Computed values

formula; case; method; remark; result
H/AlN(0001), with the reaction site excluded from the H coverage; "reaction Ga(CH3)3(g) + NH2* → NH(Ga(CH3)2)* + CH4(g) (exchange with a surface group; the two bonds swap partners) at a surface Al atom, θ_H = 0.75 ML, neighbouring Al site occupied by H, cell area 1.00 nm²"; RPBE//r2SCAN+rVV10; "not checked against measurements; a lower path may exist; the surface rearranged as it relaxed"; "activation barrier from the adsorbed state 1.39 eV; transition state energy with respect to the isolated reactants 1.68 eV; Ea,rev (from adsorbed products) 2.26 eV; overall energy barrier including desorption (largest rise from any state to a later one) 1.68 eV"
Si(110) with H termination away from the reaction site; reaction BCl3(g) → BCl2* + Cl* (dissociative adsorption) at two bonded surface atoms (bare Si and bare Si), 1.25 nm² slab cell; HSE06-D3(BJ)//r2SCAN+rVV10; "r2SCAN+rVV10 missed its lab check on barriers; a barrierless path may exist"; "activation barrier from the adsorbed state 0.04 eV; transition state energy with respect to the isolated reactants -0.44 eV; ΔE‡_rev 1.98 eV; maximum uphill energy along the reaction pathway, from any state to any later one 0.04 eV"
α-AlF3(01-12) carrying one AlF3 adspecies; ligand transfer F* + AlCl2(CH3) → Cl* + AlFCl(CH3), which hands Cl to the added Al atom (originally bonded to 5 F), lateral cell area of 1.92 nm²; r2SCAN+rVV10; "this method missed its lab check on barriers; a higher saddle may lie on the way; a lower path may exist; the barrier may be largely the molecule's release from another site"; "intrinsic activation energy (relative to the adsorbed reactant) 3.02 eV; TS energy relative to separated reactants 0.21 eV; reverse activation barrier relative to the adsorbed products 1.81 eV; overall barrier including desorption (largest rise from any state to a later one) 3.12 eV"
bare TiN(100); "reaction iPrOH → C3H7O* + H* (by C-H scission, with the H going to the surface's N; iPrOH = isopropanol), 1.16 nm² cell"; rev-vdW-DF2//r2SCAN+rVV10; "r2SCAN+rVV10 missed its lab check on barriers; its electronic state is in doubt"; "Ea from the adsorbed state 1.28 eV; TS energy relative to separated reactants 0.46 eV"
methylated amorphous SiO2 as a model for SiOCH, with 2.8 Si–CH3 nm⁻² and 1.4 OH nm⁻²; "reaction C5H15N2OSi* + H* → C5H16N2OSi at a full inhibitor layer of tris(dimethylamino)(methyl)silane (bound by SiMe(NMe2)3 + H* → SiC5H15N2* + C2H7N; 0.7 per nm²), lateral cell area: 1.45 nm²"; r2SCAN+rVV10; "this method missed its lab check on layers' densities and losses; a higher saddle may lie on the way; from a constrained structure, not a true saddle; one patch of a glass that a learned potential made; the saddle may be that of another motion; the slab may have a lower form"; activation energy 6.11 eV
Si0.5Ge0.5(100)(2×1) with one F per dimer atom; etch step H(g) → H (on its neighbour Si), with the surface's Ge-Si parted (the first reaction of H• near the Ge-Si dimer bond of (*Si)2(*SiF)GeF), reactant-state bonds at one Si centre: r(Si–F) = 1.59 Å, r(Si–Ge) = 2.38/2.39/2.46 Å, cell area = 1.22 nm²; r2SCAN+rVV10; "this method missed its lab check on barriers; another bond may react more easily; no saddle was found; one random arrangement of the alloy; semilocal DFT tends to lower or remove radicals' barriers"; activation energy from the initial state 0.00 eV
slab of Ge(111) whose top-layer atoms are each capped with one Cl; etch step (*Ge)3GeCl + H2O(g) → (*Ge)3Ge(OH) + HCl(g) (H2O replacing Cl), periodic slab with a lateral area of 1.25 nm²; HSE06-D3(BJ)//r2SCAN+rVV10; r2SCAN+rVV10 missed its lab check on barriers; "energy barrier from the adsorbed reactants to the transition state 0.99 eV; barrier height relative to the separated reactants 0.87 eV; Ea,rev (from adsorbed products) 0.54 eV; overall energy barrier (largest increase from any state to a subsequent one, including desorption) 0.99 eV"
amorphous Al2O3 with 7.2 OH per nm²; "reaction C6H5S* + H* → PhSH at a full inhibitor layer of benzenethiol (bound by PhSH + OH* → C6H5S* + H2O; 2.7 per nm²), 1.11 nm² cell"; r2SCAN+rVV10; "this method missed its lab check on layers' densities and losses; one patch of a glass that a learned potential made; the reference surface relaxed to a lower form; the slab has a lower form"; "activation energy 0.30 eV; ΔE_rxn to the adsorbed products -0.14 eV"
hydroxylated monoclinic HfO2(001) surface bearing 7.6 bridging OH/nm²; etch step *Hf + *OH + HF(g) + H2O(g) → *Hf-F + H2O(g) + H2O(g) (HF turning OH into H2O, with H2O as the proton's relay), lateral cell area of 1.06 nm²; rev-vdW-DF2//r2SCAN+rVV10; "not checked against measurements; a lower path may exist; the barrier may be largely the molecule's release from another site"; "intrinsic activation energy (relative to the adsorbed reactant) 0.10 eV; TS energy relative to separated reactants -1.37 eV; reverse activation barrier relative to the adsorbed products 0.20 eV"
H-precovered 4H-SiC(000-1) surface with bilayer steps, bare only where the reaction needs open sites; reaction H(g) + CH3* → CH2* + H2(g) (abstraction by a radical) at a surface Si atom at a step's edge, adjacent Si-H group, surface supercell of 2.62 nm²; r2SCAN+rVV10; "this method missed its lab check on barriers; a barrierless path may exist"; "activation barrier from the adsorbed state 0.17 eV; transition state energy with respect to the isolated reactants 0.09 eV; Ea,rev (from adsorbed products) 0.44 eV; overall energy barrier including desorption (largest rise from any state to a later one) 0.17 eV"
Cu(100), with half a layer of Cl in fourfold hollows (c(2×2)); reaction H2 → H* + H* (on the surface's metal atoms), 1.01 nm² cell; r2SCAN+rVV10; this method missed its lab check on barriers; "Ea from the adsorbed state 1.61 eV; TS energy relative to separated reactants 1.57 eV"
β-Si3N4(0001) passivated by 6.0 NH2 and 6.0 NH per nm²; "etch step (*N)2SiF2 + CH2F2(g) → (*N)SiF3 + *N(CH2F) (CH2F2 breaking the Si-N back bond; once the site has reacted with 1 HF; the site also has a dative bond to *NH2), lateral cell area of 1.50 nm²"; rev-vdW-DF2//r2SCAN+rVV10; r2SCAN+rVV10 missed its lab check on barriers; "intrinsic activation energy (relative to the adsorbed reactant) 2.67 eV; TS energy relative to separated reactants 2.33 eV; activation barrier in the reverse direction 2.30 eV"